## rhombohedral CsLiTlBi (R3m, No. 160)
LDA results
formation energy: -0.44 eV/atom

## rhombohedral Sr₃Bi₂S₄Te₂ (R3̄m, No. 166)
r2SCAN+D3(BJ) results
formation energy: -1.56 eV/atom

## Ga4Al3Sb4As3 (R3m)
PET-OMAD-S (machine-learned potential) results
formation energy: -0.21 eV/atom

## rhombohedral BaLi₄As₂ (R3̄m, No. 166)
r2SCAN+rVV10 results
formation energy: -0.99 eV/atom

## NbMoIr6 (P-6m2)
LDA results
remark: doubtful: it includes the strain energy of another functional's geometry
formation energy: -0.48 eV/atom

## Zr4Ni5Ag3Sn4 (P-43m)
r2SCAN results
formation energy: -0.29 eV/atom

## trigonal SrOsFeO₆ (P3̄1m, No. 162)
PBEsol results
remark: not the ground state
formation energy: -1.57 eV/atom

## tetragonal VRh₆In (P4/mmm, No. 123)
optB88-vdW results
remark: doubtful: it includes the strain energy of another functional's geometry
formation energy: -0.27 eV/atom

## AgCo2Sn4 (R-3m)
PBEsol results
formation energy: -0.09 eV/atom

## monoclinic InPd₄BiSb₂ (Cm, No. 8), Cm order
r2SCAN results
formation energy: -0.43 eV/atom

## Nb4InAlC2 (P-6m2)
HSE06 results
remark: doubtful: it includes the strain energy of another functional's geometry
formation energy: -0.63 eV/atom

## monoclinic TaPtS₂Te₂ (P2/m, No. 10)
vdW-DF-cx results
formation energy: -0.55 eV/atom

## tetragonal BaV₄O₆ (P4/mmm, No. 123)
r2SCAN results
formation energy: -2.62 eV/atom

## FeRh4In5 (P4/mmm)
r2SCAN results
formation energy: -0.35 eV/atom

## trigonal Pb₂Mg₂SSe₃ (P3m1, No. 156)
HSE06 results
formation energy: -0.88 eV/atom

## orthorhombic Pt₃PdNi₄ (Pmm2, No. 25)
PBEsol results
formation energy: -0.01 eV/atom

## orthorhombic Co₂PtCu (Pmmm, No. 47)
PET-OMat-S (machine-learned potential) results
formation energy: 0.03 eV/atom

## rhombohedral SmAlH₆ (R3̄m, No. 166)
PET-OMat-S (machine-learned potential) results
formation energy: -0.31 eV/atom

## orthorhombic PdSiS (Pca2₁, No. 29)
r2SCAN results
formation energy: -0.58 eV/atom

## orthorhombic InAl₂B₂Sb₄As (Imm2, No. 44)
r2SCAN results
formation energy: 0.05 eV/atom

## Zn5Te2SSe2 (P1), P1 order with 39% unlike pairs
r2SCAN results
formation energy: -0.74 eV/atom

## tetragonal ZrTiPd₂Si₂ (P4̄m2, No. 115)
WC results
remark: doubtful: it includes the strain energy of another functional's geometry
formation energy: -0.74 eV/atom

## rhombohedral SrZrSb₂ (R3̄m, No. 166)
mBEEF results
formation energy: -0.89 eV/atom

## tetragonal AuSnBi (I4mm, No. 107)
rev-vdW-DF2 results
formation energy: -0.03 eV/atom